Computed values

ordered Ga0.5Al0.5N (P3m1) by HSE06 => HSE06 hole DOS mass 2.19 m0, valence-band Nv*K* at the HSE06 level 1.6, smallest eigenvalue of the HSE06 hole effective mass tensor 1.30 m0, HSE06-calculated hole mass mh along the highest-mass direction 3.23 m0, min[E_VB1(k) − E_VB2(k)] for the top two valence bands near the VBM (HSE06) 0.01 eV, assured hole Fermi surface complexity factor (HSE06) 1.6
Zn2OSe (I-42d) by HSE06 with spin-orbit coupling where it matters, at 300 K => HSE06 hole DOS mass 5.21 m0
Zn3MoN4 (Pmn2_1) by HSE06 with spin-orbit coupling where it matters, at 300 K => HSE06 hole DOS mass 1.35 m0
Pb2CdI6 (P-31m) by HSE06 => HSE06 hole DOS mass 1.01 m0, min[E_VB1(k) − E_VB2(k)] for the top two valence bands near the VBM (HSE06) 0.06 eV, assured HSE06 hole DOS effective mass 0.99 m0
MgAl2S4 (Pnma) by HSE06 with spin-orbit coupling where it matters, at 300 K => HSE06 hole DOS mass 4.18 m0
Si2BP (I-42d), carriers: holes by HSE06 with spin-orbit coupling where it matters, at 300 K => HSE06 hole DOS mass 0.70 m0
SrZn2O3 (Cmc2_1) by HSE06 with spin-orbit coupling where it matters, at 300 K => HSE06 hole DOS mass 2.64 m0
AgZn2InS4 (I-42m) by HSE06 with spin-orbit coupling where it matters, at 300 K => HSE06 hole DOS mass 1.58 m0
GeAs2S6 (R3) by HSE06 with spin-orbit coupling where it matters, at 300 K => HSE06 hole DOS mass 5.39 m0
GaOF (P4_12_12) by HSE06 with spin-orbit coupling where it matters, at 300 K => HSE06 hole DOS mass 3.89 m0
ordered ZnTe0.8S0.2 (P3m1) by HSE06 with spin-orbit coupling where it matters, at 300 K => HSE06 hole DOS mass 0.41 m0
α-Na2PtO3 by HSE06 with spin-orbit coupling where it matters, at 300 K => HSE06 hole DOS mass 6.48 m0